Simulation summary

With PBEsol ΔSCF on r2SCAN+rVV10 geometries, we obtain for a C atom (in C9H17N2Zr; bonded to H, 2 C and Zr; one of 5 alike) of the adsorbed product of the step Si-H* + ZrCp(NMe2)3 → Si-Zr(C5H5)(NMe2)2* + HNMe2 on hydrogen-passivated Si0.5Ge0.5(100)-2×1 surface (one H on each dimer atom) (adsorbed at a surface density of 0.82 × 10¹⁴ per cm²) (remark: not checked against measurements; one random arrangement of the alloy; the product may have lower forms) a core-level C 1s binding-energy shift (relative to C bonded to H, 2 C and Zr in gaseous ZrCp(NMe2)3) of -0.22 eV.
Calculations on the reaction In(OH)* + 2 F* → In vacancy + InF2(OH)(g) at a top In atom (originally bonded to 6 F) on InF3(01-12) (1.17 nm² cell) with r2SCAN+rVV10 (remark: not checked against measurements) yield a desorption energy of the etch product of 5.22 eV.
With DD-r2SCAN, we obtain for iridium on the aluminum site (IrAl) in aluminum nitride (AlN) (total magnetization (μB): 1 for q = -3, 0 for q = -4) (remark: an unsure charge correction; such values missed their lab check) a relaxation energy (charge -3, from the geometry of charge -4) of 0.86 eV, a Huang Rhys factor (charge -3, from the geometry of charge -4) of 40, an effective phonon energy (charge -3, along the -3/-4 configuration coordinate) of 17 meV, a relaxation energy (charge -4, from the geometry of charge -3) of 0.92 eV, a Huang Rhys factor (charge -4, from the geometry of charge -3) of 35 and an effective phonon energy (charge -4, along the -3/-4 configuration coordinate) of 22 meV.
Calculations on an In atom (bonded to 6 O at 2.14 to 2.29 Å) in a-InGaZnO (In:Ga:Zn = 5:1:3) (pristine structure from quench run 6) with DFT (r2SCAN) (remark: such values missed their lab check, which had only other elements; a learned potential made the glass) yield a quadrupole coupling C_Q of ¹¹⁵In of -139 MHz and a field-gradient asymmetry η of 0.76.
With rev-vdW-DF2 on r2SCAN+rVV10 geometries, we obtain for the reaction Si-O + HBr → Si-Br + H-O of one molecule with one Si-O bond in MgSiO3 in non-crystalline form (for one 1.64 Å Si–O bond chosen for a low-energy transition state, attacked Si bonded to 4 O, leaving O bonded to 1 Si and 2 Mg at 116° and 134° to that bond) (remark: barely checked against measurements; a learned potential made the glass; other bonds change too; probably about 0.2 eV too low, to judge by coupled cluster on molecules; the search is unsure in glasses with a metal; the highest of 2 saddles; includes the molecule's move from another atom, where it may react more easily; next to no barrier is left with zero-point energy; a higher saddle may lie on the way) an activation barrier (from the molecule's lowest state beside the bond) of 0.04 eV.
With DFT (r2SCAN), we obtain for Ru at the coincidence interface of Mo(110) with Si-terminated 3C-SiC(111) (substituting on the most open Mo site, one solute atom per 0.84 nm², matched at 6:5 surface cells, rotated by 19.5°, SiC strained by 2.3% and 0.2%) (remark: not checked against measurements; an idealized interface, with no sites tried inside the SiC) a segregation energy from a substitutional site in bulk Mo (negative if bound) of -0.69 eV.
With hybrid DFT (HSE06), we obtain for an N vacancy near the interface of pseudomorphic Al0.5Ga0.5N on GaN(0001) (1.6 Å into the GaN from interface 1, the Ga face, (0001), of GaN against Al0.5Ga0.5N, at a site bonded to 4 Ga) (remark: one site in one model; this method missed its lab check) an effective correlation energy U (charge +2) of -0.08 eV, an effective correlation energy U (charge +1) of 2.70 eV and an effective correlation energy U (charge 0) of 0.07 eV.
Calculations on an O vacancy with added NH near the interface of amorphous HfO2 on single-layer WS2 (1.1 Å into the a-HfO2 from interface 1) with r2SCAN+rVV10 (remark: one site in one model; a metastable level in HSE06; the passivant doesn't stay bonded at the defect; the same calculation in HSE06 missed its lab check) yield a transition level above valence band of monolayer WS2 (+2/+1) of 0.98 eV.
Calculations on InN (P63mc) with C on 2.78% of the In sites (8.9×10²⁰ cm⁻³) (periodic array of neutral dopants, at the undoped r2SCAN lattice, site symmetry m, no spin-orbit coupling) with DFT (r2SCAN) (remark: the same calculation in HSE06 missed its lab check) yield a Fermi level above the valence band edge of 1.484 eV, a rise of the absorption edge of 1.575 eV, an optical effective mass of the electrons of 0.487 m_e and a unscreened plasma energy of 1.59 eV.
With RPBE at r2SCAN's lattice, we obtain for the phosphorus-hydrogen pair (P_Te–H_i) in cadmium telluride (CdTe) (charge 0, C3v symmetry, local vibrational mode: the 3rd highest of 4, 2-fold degenerate) (remark: the structure may be metastable in r2SCAN) a harmonic wavenumber (64-site cell, one k-point) of 288 cm-1.
With rev-vdW-DF2, we obtain for adsorbed CH3N(CH)CH3 on θ-CuAl2(101) with mixed Al/Cu termination (remark: this method missed its lab check) a formation energy (against CH4(g), NH3(g) and H2(g)) of 2.95 eV.
With rev-vdW-DF2, we obtain for an adlayer of Me-amd on Al-terminated Ni2Al3(10-11) (1.21 nm² cell, Me-amd: N,N'-dimethylacetamidinate) (remark: not checked against measurements; a forced packing, past saturation) a mean formation energy per adsorbate (5.0 per nm², against CH4(g), NH3(g) and H2(g)) of 3.73 eV.
Calculations on Mn substituting for Al at the coincidence interface of Al3Sc(111) with Ti-terminated TiN(111) (substitutional solute on the Al sublattice at 1.1 Å from the interfacial plane, 0.87 nm² per solute, 1:4 supercell matching, rotation 0°, in-plane strain in TiN of -3.4% and -3.4%) with DFT (r2SCAN) (remark: not checked against measurements; an idealized interface, with no sites tried inside the TiN) yield a segregation energy from a substitutional site in bulk Al3Sc (negative if bound) of 0.36 eV.
With PBE0-D3(BJ)/SMD//B3LYP-D4, we obtain for F⁻ attack on an InF2(H2O)-OIn(OH)2(H2O) cluster representing In2O3 with In–O bond rupture in aqueous medium (explicit solvation by 3 extra H2O, etchant conc. 1 M, alternate mechanism to the lowest found, via initial addition of the new ligand to the metal) (remark: this method missed its lab check; the metal has fewer neighbors than in many solids, so may react far more easily than its film; the metal may hold too few waters; ωB97M-V's barriers on metals are below measured ones; forms with a further bridge, which can be much lower, were left out) a Gibbs energy barrier at 25 °C (largest rise from the reactants or any minimum reached first) of 61.2 kJ/mol.
Calculations on an O atom (bonded to 3 Ga at 1.80 to 2.04 Å) in gallium zinc oxide (amorphous, 2 Ga per 1 Zn) (pristine structure from quench run 6) with DFT (r2SCAN) (remark: such values missed their lab check; a learned potential made the glass) yield a quadrupole coupling C_Q of ¹⁷O of 5.88 MHz and a field-gradient asymmetry η of 0.38.
With DFT (r2SCAN), we obtain for polar orthorhombic Hf0.5Zr0.5O2 (Pca2₁) with N on 3.12% of anion sites, charge-compensated by vacancies on 1.56% of O sites (Hf16Zr16O61N2 SQS (one configuration), (111) film strained biaxially by -2%, collective polarization reversal with role reversal of polar and spacer layers) (remark: not checked against measurements) a switching barrier of 58.5 meV per formula unit, an energy of the reversed state relative to the start, with the dopants left in place of 40.6 meV per formula unit and a spontaneous polarization (half the charge switched along c) of 52.8 μC/cm².